Simulation summary

monoclinic Bi4SOSe2Cl4 (space group Cm) was studied in LAK (remark: doubtful: it includes the strain energy of another functional's geometry), where its enthalpy of mixing ΔH_mix from the P3m1 end members Bi2SSeCl2 and Bi2OSeCl2 equals -8.987 meV/atom.